Calculated properties

compound	space group	system	theory	result
SiH(CH3)2(NH2) + NH3 → SiH(CH3)(NH2)2 + CH4 (gas-phase protonolysis)	-	-	ωB97X-D3(BJ)	newly formed Si–N bond distance in product 1 1.72 Å; MBO of the newly formed Si–N bond in product 1 1.18; Hirshfeld charge of Si in the first product 0.41 e; new H–C bond length in the second product 1.10 Å; Mayer's bond order for the new hydrogen-carbon bond in the second-listed product 1.00
the second intermediate in the aqueous cleavage of the Si-N bond of Si(NHSiH3)(NH2)2-NHSiH3 (a cluster model of silicon nitride) by HF with HCl	-	3 further explicit waters, etchant at 1 mol/L, its parts already together, associative path; at this point: adduct	B3LYP-D4/C-PCM	Si–N(leaving group) distance 1.814 Å
ruthenium metal (Ru)	P63/mmc	substitutional-interstitial Si-N pair (Si on the Ru site), 96 atoms in the defect-free supercell	r2SCAN	Si–N separation in the most stable configuration found 1.71 Å
third intermediate in the aqueous cleavage of the Si-N bond of Si(NH2)F2-N(SiH3)2 (a cluster model of silicon nitride) by HF with HCl	-	3 further explicit waters, etchant at 1 mol/L, its parts already together, associative path; at this point: adduct	B3LYP-D4/C-PCM	Si–N(leaving group) distance 1.963 Å; Si-O bond length (entering group) 1.826 Å; entering group–reaction centre–leaving group bond angle 91 °
the first intermediate in the aqueous cleavage of the Si-N bond of Si(OH)3-NHSiH3 (a cluster model of silicon nitride) by HF2⁻	-	2 further explicit waters, etchant at 1 mol/L, associative path; at this point: adduct	B3LYP-D4/C-PCM	Si–N(leaving group) distance 1.737 Å; Si-F bond length (entering group) 1.769 Å; entering group–reaction centre–leaving group bond angle 88 °
intermediate in the aqueous cleavage of the Si-N bond of Si(NHSiH3)2(OH)-NHSiH3 (a cluster model of silicon nitride) by acetic acid	-	3 further explicit waters, etchant at 1 mol/L, associative path; at this point: adduct	B3LYP-D4/C-PCM	Si–N(leaving group) distance 1.985 Å
gas-phase ligand exchange SiH2I2 + Si(CH3)3(N(CH3)2) → SiHI2N(CH3)2 + SiH(CH3)3	-	-	ωB97X-D3(BJ)	newly formed Si–N bond distance in product 1 1.70 Å; MBO of the newly formed Si–N bond in product 1 1.25; Hirshfeld charge of Si in the first product 0.29 e; new Si–H bond length in the second product 1.49 Å; Mayer's bond order for the new silicon-hydrogen bond in the second-listed product 0.94; charge on the silicon centre in the second product by Hirshfeld partitioning 0.36 e
intermediate of the gas-phase reaction Mo(N(CH3)2)4 + cyclo[OSiH2OSiH2] → Mo(OSiH2OSiH2N(CH3)2)(N(CH3)2)3	-	singlet, with both the old and the new bonds; second reactant: a molecular model of a siloxane ring of two Si; surface modeled: silica	ωB97X-V	Si–N distance (bond formed in the reaction) 1.98 Å; MBO(Si–N) for the bond formed during the reaction 0.59
the second intermediate in the aqueous cleavage of the Si-N bond of SiF3-N(SiH3)2 (a cluster model of silicon nitride) by OH⁻	-	6 further explicit waters, etchant at 1 mol/L, associative path; at this point: adduct	B3LYP-D4/C-PCM	Si–N(leaving group) distance 1.844 Å
product complex of the gas-phase reaction Si(CH3)3(NHSi(CH3)3) + Si(NH2)(OSiH3)3 → Si(CH3)3(NH2) + Si(CH3)3(NHSi(OSiH3)3)	-	singlet; second reactant: a molecular model of an amino group on oxide; surface modeled: silicon oxynitride	ωB97X-D3(BJ)	Si-N distance (shorter bond that the reaction breaks) 3.80 Å; Si-N Mayer bond order (shorter bond that the reaction breaks) 0.00; Si-N distance (longer bond that the reaction breaks) 3.95 Å; Si-N Mayer bond order (longer bond that the reaction breaks) 0.00; r(Si–N) for the shorter of the bonds formed in the reaction 1.68 Å; Mayer bond order (MBO) of the shorter Si–N bond made in the reaction 1.28
TS3 for Si–N cleavage in Si(NHSiH3)F2-NHSiH3 (Si3N4 cluster model) by H2PO4⁻ in water	-	3 further explicit waters, etchant at 1 mol/L, associative path; at this point: Si-N breaks	B3LYP-D4/C-PCM	Si–N(leaving group) distance 2.712 Å; imag. freq. (abs. value) 73 cm-1
the first transition state in the aqueous cleavage of the Si-N bond of Si(NH2)2-NH in the ring Si(NH2)2NH(SiH2NH)3 (a cluster model of silicon nitride) by HF with H3O⁺	-	3 further explicit waters, etchant at 1 mol/L, its parts already together, associative path; at this point: Si-O forms	B3LYP-D4/C-PCM	Si–N(leaving group) distance 1.684 Å; imag. freq. (abs. value) 116 cm-1; bond-forming Si–O distance 2.479 Å; bond angle between the attacking and departing groups 83 °